Computed values

BEEF-vdW gives Ge_Si (q = 0) (site 1 of 3) in GeSi₅ in P2/c (in the germanium-rich limit, using a cell of 48 atoms) (remark: doubtful: it includes the strain energy of another functional's geometry) a formation energy of 0.11 eV. DFT (PBEsol) gives the (11-20) face of Ti₄C₂GeSn in P-6m2 (film 4.7 angstroms in thickness) a work function Φ of 3.46 eV. SevenNet-0 (machine-learned potential) gives MnCo₃Ga₂ in Cmmm an average volume per atom of 11.8 A^3/atom. HSE06 hybrid DFT gives the (001) surface of RuCuO4 in P21/c (10.3 Å film) an electronic density of states near the Fermi level (within about 0.2 eV) of 0.325 states/eV per atom. r2SCAN meta-GGA predicts that V_In (q = 0) (site 2 of 2) in CsRbIn₂O₂ in Cm (36-atom simulation cell, with respect to the elemental phases) has a formation energy of 1.57 eV. r2SCAN meta-GGA predicts that Ti_In in indium orthophosphate in I4₁/amd (substitution level 1/8) has a cell spin magnetic moment of 1 μB and a maximum local spin moment of 0.852 μB. r2SCAN meta-GGA gives the (100) face of SrPdSb in I4₁md (film 11.2 angstroms in thickness) a computed band gap of 0.00 eV. optPBE-vdW predicts that Ni_In (q = 0) in NiAu₂In in P4/mmm (32-atom simulation cell, with respect to the elemental phases) (remark: doubtful: it includes the strain energy of another functional's geometry) has a formation energy of 0.19 eV. r2SCAN meta-GGA predicts that V_Zr (q = 0) (6-fold site) in Zr₁₀CrSb₄As in C2 (32-atom supercell) has an avg. 1NN radial relaxation around the defect (+ outward, − inward) of -0.148 angstrom and a largest displacement of a host atom of 0.186 angstrom. MACE-MPA-0 (machine-learned potential) gives Ba₂Sr₇ in P-3m1 (remark: without LO-TO splitting) a highest phonon wavenumber at q = 0 (without LO–TO splitting) of 96 cm⁻¹. HSE06 hybrid DFT gives Zr_Mo (q = 0) in cubic Laves phase ZrMo₂ (in the zirconium-rich limit, using a cell of 24 atoms) (remark: doubtful: it includes the strain energy of another functional's geometry) a formation energy of 0.59 eV. r2SCAN meta-GGA gives the (010) surface of Rb2PdO2 in Immm (6.1 Å film) a surface energy γ of 0.57 J m⁻². HSE12s gives the (001) surface of HgPb2Br4 in C2/m (7.2 Å film) a computed minimum vertical band gap of 2.172 eV. HISS predicts that stannite-type Cu₂HgSiTe₄ has a computed largest gap near E_F of 1.230 eV and a computed occupied-unoccupied gap of 1.230 eV. DFT (PBEsol) gives the (11-20) surface of Co2Pd3Ni2 in R3m (3.9 Å film) an average nearest-neighbor distance of 2.395 angstrom, a slab thickness d between the centres of the outermost atoms of 2.730 angstrom and a smallest interatomic separation of 2.174 angstrom. DFT (PBEsol) gives ordered CsCl₀.₇₅Br₀.₂₅ in I4/mmm an average volume per atom of 42.4 A^3/atom.